Simulation summary

LAK on r2SCAN geometries run on amorphous InGaZnO₄ (a-InGaZnO₄), In atom (neighbours O at 2.08, 2.17, 2.35 and 2.48 Å; nearest metal Ga at 2.97 Å; 1.99 Å from the defect) with the most spin in its sphere at an O vacancy holding one H (charge 0; as H on metal; the missing O was bonded to 1 In, 1 Ga and 1 Zn; nearest metals Ga at 1.8 Å, In at 2.0 Å, Zn at 2.5 Å, Zn at 2.8 Å and Ga at 3.6 Å) (remark: a learned potential made the glass; it may ionize in a larger cell; this form is never the stable one in HSE06) finished: s-channel spin population in the atom's projector augmented-wave sphere = 0.192 electrons, p component of the local spin magnetization in the PAW sphere = 0.080 electrons, d-projected spin population within the atomic PAW sphere = 0.003 electrons